the reaction cyclo[C(CHC)CHCHCHCH]* + O* → cyclo[C(CHC)CCHCHCH]* + OH* on Ru(0001)
functional: rev-vdW-DF2
remark: this method missed its lab check
activation barrier from reactants adsorbed at infinite separation: 1.87 eV

surface reaction MoO2Cl2* + B* ⟶ MoO2Cl* + BCl* on the Mo(110) slab
functional: rev-vdW-DF2
remark: this method missed its lab check
activation barrier from reactants adsorbed at infinite separation: 0.93 eV

the reaction Ir(MeCp)(chd)* + O* → Ir(cyclo[C(CH2)CHCHCHCH])(chd)* + OH* on Ir(111), chd: 1,3-cyclohexadiene
functional: optB88-vdW//rev-vdW-DF2
remark: the same calculation in rev-vdW-DF2 missed its lab check
activation barrier from reactants adsorbed at infinite separation: 1.07 eV

reaction Rh(cod)(Cp)* + O* → Rh(cyclo[CCHCHCHCH])(cod)* + OH* on Rh(111), cod: 1,5-cyclooctadiene
functional: rev-vdW-DF2
remark: this method missed its lab check
activation barrier from reactants adsorbed at infinite separation: 1.17 eV